{"formula": "YAgSnTe3", "sg": "P21/m", "case": "(110) surface, 7.6 Å film", "xc": "HISS+SOC", "theoretical band gap Eg [eV]": 1.63}
{"formula": "ZrMo4", "case": "(100) film, about 7 Å thick ({210} on the underlying cubic axes), with Cr for the outermost Mo", "xc": "HSE06", "theoretical band gap Eg [eV]": 0.00}